Task: estimate the r2SCAN+rVV10 result for KTa$_{2}$Cl$_{11}$ (P-1, no. 2).
Answer: V/N 26.6 Å³/atom

Q: What does r2SCAN+rVV10 give for Cs$_{2}$VTe$_{2}$S (C2/m, no. 12)?
A: The V/N is 40.2 Å³/atom.